First-principles data

Compound  Symmetry  Case  Functional  Remark  Result
HfIrAl2  Cmcm  (010) surface, 14.3 Å film  rev-vdW-DF2  -  DOS within ~0.2 eV of EF 0.357 states/eV per atom
ZrFeSb  P63mc  (11-20) surface, 4.3 Å film  r2SCAN  -  DOS within ~0.2 eV of EF 0.672 states/eV per atom; near-EF spin polarization -26.19 %; maximum site-projected spin moment 3.013 μB
RbEuS2  R-3m  (11-20) surface, 6.2 Å film  PBEsol  -  DOS within ~0.2 eV of EF 1.397 states/eV per atom; near-EF spin polarization 99.94 %
Rh2Sn3  P6_3/mmc  (11-20) surface, 8.3 Å film  r2SCAN  -  DOS within ~0.2 eV of EF 0.550 states/eV per atom
TiTaNbIr  F-43m  (110) surface, 11.2 Å film  PBEsol  -  DOS within ~0.2 eV of EF 0.967 states/eV per atom
Sc4AsTe4  C2/m  (010) surface, 8.0 Å film  TM  -  DOS within ~0.2 eV of EF 0.514 states/eV per atom
AuSn2Sb  R3m  (11-20) surface, 4.1 Å film  r2SCAN  -  DOS within ~0.2 eV of EF 0.421 states/eV per atom
W5Ag2  C2/m  (110) surface, 4.4 Å film  HSE06  -  DOS within ~0.2 eV of EF 0.721 states/eV per atom
Sc2RuIn  P4/mmm  (110) surface, 9.2 Å film  v2-sregTM  -  DOS within ~0.2 eV of EF 0.774 states/eV per atom
AuCu3-type YbSn3  -  (111) surface, 8.0 Å film  BEEF-vdW  -  DOS within ~0.2 eV of EF 0.567 states/eV per atom
Ti2C  Pnma  (100) surface, 5.0 Å film  r2SCAN+D3(BJ)-ATM  -  DOS within ~0.2 eV of EF 0.791 states/eV per atom
ScTiIr  P-62m  (10-10) surface, 3.8 Å film  vdW-DF3-opt1  -  DOS within ~0.2 eV of EF 1.185 states/eV per atom
LaPdIn2  Cmcm  (001) surface, 11.2 Å film  r2SCAN  -  DOS within ~0.2 eV of EF 0.599 states/eV per atom
Fe4ZnGa  C2/m  (110) surface, 7.0 Å film  r2SCAN  -  DOS within ~0.2 eV of EF 0.565 states/eV per atom; near-EF spin polarization -34.80 %; maximum site-projected spin moment 2.763 μB
HfPdCu  I4mm  (110) surface, 14.3 Å film  r2SCAN+SOC  doubtful  DOS within ~0.2 eV of EF 0.424 states/eV per atom
ScAuCuGa  F-43m  -  LDA  -  DOS within ~0.2 eV of EF 0.381 states/eV per atom; mean carrier speed at the Fermi energy 6.261 10⁵ m/s
Au3Zn  P-6m2  (11-20) surface, 4.4 Å film  PBEsol  -  DOS within ~0.2 eV of EF 0.357 states/eV per atom
Pd2AuZn  Fm-3m  (110) surface, 6.6 Å film  WC  -  DOS within ~0.2 eV of EF 0.289 states/eV per atom
ScAsTe  P4/nmm  -  PBEsol  -  DOS within ~0.2 eV of EF 0.352 states/eV per atom; shear modulus (VRH average) 44.04 GPa; VRH Young's modulus 111.7 GPa; elastic stiffness c11 145.7 GPa; elastic stiffness c12 70.48 GPa; elastic stiffness c13 44.38 GPa
Sc2Si3  Fdd2  (100) surface, 9.0 Å film  HSE06  -  DOS within ~0.2 eV of EF 0.399 states/eV per atom
Ni4Al  Imma  (001) surface, 17.8 Å film  HSE06  doubtful: the cells may be in different spin or electronic states, so their differences needn't come from the stated change  DOS within ~0.2 eV of EF 0.273 states/eV per atom; near-EF spin polarization 2.72 %; maximum site-projected spin moment 0.807 μB
PdHg  P2_13  -  HSEsol+SOC  -  DOS within ~0.2 eV of EF 0.329 states/eV per atom
La2ScZn  P4mm  -  LDA  -  DOS within ~0.2 eV of EF 1.346 states/eV per atom; mean carrier speed at the Fermi energy 2.528 10⁵ m/s
Sc3IrRh2Sn3  P-62m  (10-10) surface, 19.2 Å film  r2SCAN+SOC  -  DOS within ~0.2 eV of EF 0.640 states/eV per atom